DFT results

formula; case; method; ²⁵Mg nuclear quadrupole coupling constant [MHz]; N↑ − N↓ in the atom's Voronoi cell [electrons]
periclase (MgO); substitutional Tc on the Mg site, charge 0, spin 1/2, about D4h symmetry, nucleus: Mg with 6 O at 2.09 to 2.12 Å, 2.99 Å from the atom with the most spin, mean of 4 alike; PBEsol on HSE06 geometries; 0.88; 0.005